[LDA] orthorhombic Ti2Ga(0 0 1) [Cmcm], 11.3 Å thick (remark: doubtful: it includes the strain energy of another functional's geometry): surface formation energy = 2.10 J/m²
[PBEsol] Ir2Si [Pnma], (010) surface, 8.0 Å film: surface formation energy = 2.57 J/m²